{"formula": "CdAlSbTe", "sg": "Pmn2_1", "xc": "r2SCAN+rVV10", "magnetic moment [μB/atom]": 0.00}
{"formula": "RbNaTe", "sg": "P4/nmm", "xc": "HSE06+D3", "formation energy [eV/atom]": -1.18}